Simulation summary

Calculations on the gas-phase ligand-exchange reaction Nb(CH3)F4 + Al(CH3)3 → Nb(CH3)2F3 + Al(CH3)2F with ωB97X-D3(BJ) yield a Nb–F interatomic distance for the bond that reacts in the first reactant of 1.87 Å, a Mayer's bond order for the reacting niobium-fluorine bond in the first-listed reactant of 0.93, a Hirshfeld charge of Nb in the first reactant of 1.06 e, an internuclear distance of the reacting Al–C bond in the second reactant of 1.96 Å, a Mayer's bond order for the reacting aluminum-carbon bond in the second-listed reactant of 1.05 and a net atomic charge of Al in the second reactant from Hirshfeld analysis of 0.59 e.